Calculated properties

According to GGA-PBEsol, Au$_{2}$PdZn [#123] has an elastic stiffness c33 of 182.2 GPa, an elastic stiffness c44 of 73.08 GPa, an isotropic Poisson ratio (VRH) of 0.403, a v$_{L}$ (polycrystal) of 3.756 km/s, a transverse wave speed c$_{T}$ in a polycrystalline solid of 1.515 km/s and a θ$_{D}$^el of 205.2 K.
At the BEEF-vdW level, SiBiSe3 [R-3] shows an elastic stiffness c33 of 14.51 GPa, an elastic stiffness c44 of 2.78 GPa and an isotropic Poisson ratio (VRH) of 0.293.
According to GGA-PBEsol, Hf2Zr2N3 [I4/mmm] has an elastic stiffness c33 of 413.0 GPa, an elastic stiffness c44 of 127.3 GPa, an isotropic Poisson ratio (VRH) of 0.294, a v$_{L}$ (polycrystal) of 6.013 km/s, a transverse wave speed c$_{T}$ in a polycrystalline solid of 3.250 km/s and a θ$_{D}$^el of 455.9 K.
At the GGA-PBEsol level, ordered Cd$_{0.4}$Hg$_{0.4}$Zn$_{0.2}$S [#160] shows an elastic stiffness c33 of 106.2 GPa, an elastic stiffness c44 of 16.26 GPa, an isotropic Poisson ratio (VRH) of 0.366, a v$_{L}$ (polycrystal) of 3.838 km/s, a transverse wave speed c$_{T}$ in a polycrystalline solid of 1.762 km/s and a θ$_{D}$^el of 205.4 K.
According to GGA-PBEsol, ordered Na$_{0.5}$Cs$_{0.5}$TaS$_{2}$ [#164] has an elastic stiffness c33 of 155.3 GPa, an elastic stiffness c44 of 43.20 GPa, an isotropic Poisson ratio (VRH) of 0.239, a v$_{L}$ (polycrystal) of 4.676 km/s, a transverse wave speed c$_{T}$ in a polycrystalline solid of 2.739 km/s and a θ$_{D}$^el of 336.2 K.
At the GGA-PBEsol level, As$_{2}$BaHf$_{2}$ [#139] shows an elastic stiffness c33 of 86.31 GPa, an elastic stiffness c44 of 38.86 GPa, an unscreened plasma energy averaged over polarisation directions of 3.949 eV, a Drude ħω_p (ab-plane component) of 4.112 eV, a c-axis Drude plasma frequency of 3.600 eV and a mean ρ$_{0}$ × λ over crystal directions of 14.38 10⁻¹⁶ Ω m².
According to GGA-PBEsol, HfPdCuGe2 [I-4m2] has an elastic stiffness c33 of 232.4 GPa, an elastic stiffness c44 of 52.19 GPa and an isotropic Poisson ratio (VRH) of 0.378.
According to GGA-PBEsol, Mg2LaTaO6 [R-3] has an elastic stiffness c33 of 265.4 GPa, an elastic stiffness c44 of 73.33 GPa, an isotropic Poisson ratio (VRH) of 0.284, a v$_{L}$ (polycrystal) of 6.572 km/s, a transverse wave speed c$_{T}$ in a polycrystalline solid of 3.609 km/s and a θ$_{D}$^el of 512.4 K.
According to GGA-PBEsol, GaHf$_{2}$Zr$_{3}$ [#123] has an elastic stiffness c33 of 138.1 GPa, an elastic stiffness c44 of 65.84 GPa, an unscreened plasma energy averaged over polarisation directions of 4.446 eV, a Drude ħω_p (ab-plane component) of 4.823 eV, a c-axis Drude plasma frequency of 3.573 eV and a mean ρ$_{0}$ × λ over crystal directions of 10.38 10⁻¹⁶ Ω m².
According to GGA-PBEsol, ordered RbLiSe$_{0.5}$Te$_{0.5}$ [#99] has an elastic stiffness c33 of 32.74 GPa, an elastic stiffness c44 of 10.05 GPa, an isotropic Poisson ratio (VRH) of 0.252, a v$_{L}$ (polycrystal) of 3.177 km/s, a transverse wave speed c$_{T}$ in a polycrystalline solid of 1.831 km/s and a θ$_{D}$^el of 198.1 K.
At the HSE level, HfZrSnC [P-3m1] shows an elastic stiffness c33 of 263.9 GPa, an elastic stiffness c44 of 106.5 GPa, an isotropic Poisson ratio (VRH) of 0.229, a v$_{L}$ (polycrystal) of 5.354 km/s, a transverse wave speed c$_{T}$ in a polycrystalline solid of 3.173 km/s and a θ$_{D}$^el of 402.3 K.
At the GGA-PBEsol level, Ag$_{2}$HfZn$_{3}$ [#123] shows an elastic stiffness c33 of 137.7 GPa, an elastic stiffness c44 of 72.93 GPa, an unscreened plasma energy averaged over polarisation directions of 5.554 eV, a Drude ħω_p (ab-plane component) of 6.218 eV, a c-axis Drude plasma frequency of 3.900 eV and a mean ρ$_{0}$ × λ over crystal directions of 11.85 10⁻¹⁶ Ω m².
At the GGA-PBEsol level, H$_{2}$HfSe [#107] shows an elastic stiffness c33 of 153.7 GPa, an elastic stiffness c44 of 65.84 GPa, an isotropic Poisson ratio (VRH) of 0.218, a v$_{L}$ (polycrystal) of 4.655 km/s, a transverse wave speed c$_{T}$ in a polycrystalline solid of 2.796 km/s and a θ$_{D}$^el of 396.9 K.
At the GGA-PBEsol level, AlCNbZr [#186] shows an elastic stiffness c33 of 261.7 GPa, an elastic stiffness c44 of 120.7 GPa, an isotropic Poisson ratio (VRH) of 0.224, a v$_{L}$ (polycrystal) of 7.131 km/s, a transverse wave speed c$_{T}$ in a polycrystalline solid of 4.252 km/s and a θ$_{D}$^el of 562.0 K.
At the HSE level, Co$_{2}$LaMgP$_{2}$ [#164] shows an elastic stiffness c33 of 231.3 GPa, an elastic stiffness c44 of 78.09 GPa, an isotropic Poisson ratio (VRH) of 0.261, a v$_{L}$ (polycrystal) of 6.035 km/s, a transverse wave speed c$_{T}$ in a polycrystalline solid of 3.433 km/s and a θ$_{D}$^el of 456.7 K.
According to GGA-PBEsol, SnGeSeTe [R3m] has an elastic stiffness c33 of 54.53 GPa, an elastic stiffness c44 of 39.02 GPa, an isotropic Poisson ratio (VRH) of 0.228, a v$_{L}$ (polycrystal) of 3.642 km/s, a transverse wave speed c$_{T}$ in a polycrystalline solid of 2.163 km/s and a θ$_{D}$^el of 239.6 K.
At the HSE level, Pt$_{4}$Ru [#87] shows an elastic stiffness c33 of 414.3 GPa, an elastic stiffness c44 of 132.2 GPa, an isotropic Poisson ratio (VRH) of 0.331, a v$_{L}$ (polycrystal) of 4.726 km/s, a transverse wave speed c$_{T}$ in a polycrystalline solid of 2.376 km/s and a θ$_{D}$^el of 323.7 K.
According to vdW-DF3-opt2, AlO$_{3}$Sc [#161] has an elastic stiffness c33 of 248.9 GPa, an elastic stiffness c44 of 101.9 GPa, a highest Gamma-point phonon wavenumber of the calculated cell of 696.4 cm⁻¹, an isotropic Poisson ratio (VRH) of 0.269, a v$_{L}$ (polycrystal) of 8.938 km/s and a transverse wave speed c$_{T}$ in a polycrystalline solid of 5.026 km/s. Experiment gives AlO3Sc (perovskite, Pnma) a longitudinal speed of sound of 10.08 km/s (isotropic aggregate) and a transverse speed of sound of 5.72 km/s (isotropic aggregate).
At the GGA-PBEsol level, Sb$_{2}$Sc$_{3}$Zr [#115] shows an elastic stiffness c33 of 180.2 GPa, an elastic stiffness c44 of 36.92 GPa, an unscreened plasma energy averaged over polarisation directions of 2.865 eV, a Drude ħω_p (ab-plane component) of 3.279 eV, a c-axis Drude plasma frequency of 1.767 eV and a mean ρ$_{0}$ × λ over crystal directions of 18.56 10⁻¹⁶ Ω m².
According to GGA-PBEsol, CdGeNa$_{2}$S$_{4}$ [#82] has an elastic stiffness c33 of 26.73 GPa, an elastic stiffness c44 of 16.68 GPa, an isotropic Poisson ratio (VRH) of 0.370, a v$_{L}$ (polycrystal) of 3.721 km/s, a transverse wave speed c$_{T}$ in a polycrystalline solid of 1.688 km/s and a θ$_{D}$^el of 195.1 K.
According to GGA-PBEsol, TiMo5Ir2 [P-4m2] has an elastic stiffness c33 of 518.1 GPa, an elastic stiffness c44 of 87.62 GPa, an isotropic Poisson ratio (VRH) of 0.317, a v$_{L}$ (polycrystal) of 5.946 km/s, a transverse wave speed c$_{T}$ in a polycrystalline solid of 3.076 km/s and a θ$_{D}$^el of 415.2 K.
At the GGA-PBEsol level, AgCuSb [#129] shows an elastic stiffness c33 of 154.4 GPa, an elastic stiffness c44 of 26.37 GPa, an isotropic Poisson ratio (VRH) of 0.378, a v$_{L}$ (polycrystal) of 3.868 km/s, a transverse wave speed c$_{T}$ in a polycrystalline solid of 1.713 km/s and a θ$_{D}$^el of 220.0 K.
According to GGA-PBEsol, Sr5CaMg2Ag4 [I4/mmm] has an elastic stiffness c33 of 34.41 GPa, an elastic stiffness c44 of 17.82 GPa, an isotropic Poisson ratio (VRH) of 0.295, a v$_{L}$ (polycrystal) of 3.224 km/s, a transverse wave speed c$_{T}$ in a polycrystalline solid of 1.738 km/s and a θ$_{D}$^el of 186.4 K.
At the HSE level, MgNiP [#129] shows an elastic stiffness c33 of 212.1 GPa, an elastic stiffness c44 of 62.03 GPa, an isotropic Poisson ratio (VRH) of 0.284, a v$_{L}$ (polycrystal) of 6.567 km/s, a transverse wave speed c$_{T}$ in a polycrystalline solid of 3.610 km/s and a θ$_{D}$^el of 497.4 K.